Simulation summary

formula & symmetry & theory & shear modulus [GPa] & Young's modulus [GPa] \\
\hline
LiAl2TaW2N6 & Cmc21 & DFT-r2SCAN & 101 & 268 \\
tetragonal MoSnSb & P4/mbm & DFT-r2SCAN & 64 & 165 \\
Y3SiC & Cmcm & DFT-r2SCAN & 53.2 & 132 \\
orthorhombic LuCoSi & Pnma & DFT-r2SCAN & 76 & 189 \\
Hf4Ti2Ta6Re3Au4 & Cmmm & DFT-PBEsol & 80 & 211 \\
monoclinic Mn₃(PO₄)₂ & P2₁/c & r²SCAN+U & 36 & 96 \\
cubic HgF₂ & - & DFT-r2SCAN & 19 & 53 \\
orthorhombic Ba₃AgCdS₃F₃ & Pmm2 & DFT-r2SCAN & 20 & 53 \\
orthorhombic perovskite LaGaO₃ & - & DFT-r2SCAN & 89 & 229 \\
orthorhombic ScZr₅GeN₂Te & Pmmn & DFT-PBEsol & 86 & 216 \\
tetragonal Ir₅Zn₂SiB₂ & P4/mbm & DFT-r2SCAN & 106 & 283 \\
Pt11Ge6 & Amm2 & DFT-PBEsol & 37 & 106 \\
orthorhombic LiSiB₆ & Cmce & DFT-r2SCAN & 150 & 347 \\
cubic Li₅Rh₃In₈ & Pm3̄m & DFT-r2SCAN & 37 & 96 \\
triclinic Ba₂V₂O₇ & P1̄ & DFT-r2SCAN & 21 & 56 \\
Ti2TaC2N & P63/mmc & DFT-r2SCAN & 210 & 509 \\
orthorhombic NiHfF₇ & P2₁2₁2₁ & r²SCAN+rVV10 & 55 & 133 \\
Ba3Ge2S2 & P2/c & DFT-r2SCAN & 17 & 43 \\
Ba3HfO5 & P4/ncc & DFT-r2SCAN & 27 & 65 \\
monoclinic SmNbO₄ & - & DFT-r2SCAN & 57 & 151 \\
Pd3Se6S2 & R-3 & DFT-r2SCAN & 22 & 58 \\
Ga4As2S3 & Cmc21 & r²SCAN+rVV10 & 30 & 74 \\
monoclinic Mn₂ZrF₈·6H₂O & C2/c & r²SCAN+U+rVV10 & 17 & 46 \\
triclinic La₈Sc₈SbAsSe₁₂S₈Br₂ & P1 & DFT-r2SCAN & 34 & 87 \\